Simulation summary

Cu2O(100) with 5.6 bridging OH per nm² (a model of copper's native oxide), bis(2,4-dimethylpentadienyl)ruthenium adsorbed, 1.43 nm² cell by r2SCAN+rVV10 -> shortest distance from the molecule's H to the surface's Cu 2.56 Å, net Bader charge of the adsorbed molecule 0.01 e